[DFT-HSE06] Cd4HgSe2Te3 (010) (R3m), thickness t = 9.0 Å: theoretical lowest direct bandgap = 1.920 eV